Computed values

formula; space group; system; theory; result
anosovite-type Ta3N5; -; interstitial palladium; DFT (r2SCAN); "distance from the Pd atom to its nearest neighbour, N (charge +2) 2.10 Å; distance from the Pd atom to its nearest neighbour, N (charge 0) 2.12 Å"
GaAl7N8; Cm; Pd on Ga's site, an ordered alloy; DFT (r2SCAN); "distance from the Pd atom to its nearest neighbour, N (charge -1) 2.15 Å; displacement of the Pd atom from the lattice site (charge -1) 0.08 Å; distance from the Pd atom to its nearest neighbour, N (charge -2) 2.15 Å; displacement of the Pd atom from the lattice site (charge -2) 0.32 Å; distance from the Pd atom to its nearest neighbour, N (charge -3) 2.17 Å; displacement of the Pd atom from the lattice site (charge -3) 0.40 Å"